Q: What does RPBE-D3//r2SCAN+rVV10 give for CH4 on the fluorinated rutile GeO2(110) surface carrying 5.6 terminal and 5.6 bridging F atoms per nm² (non-dissociative adsorption, θ = 0.93 nm⁻²) (remark: not checked against measurements; depends on the slab's thickness)?
A: The adsorption energy (negative if bound) is -0.15 eV.